First-principles data

compound	case	theory	remark	segregation energy relative to bulk silicon [eV]	segregation energy from bulk TiN [eV]	impurity energy in bulk TiN relative to bulk silicon [eV]
TiN(001)/Si(001), H interstitial at the interface	1.35×10¹⁴/cm²	hybrid DFT (HSE06)	the contact is strongly strained; an idealized interface; the same calculation in r2SCAN failed its lab check	-1.99	-2.32	0.33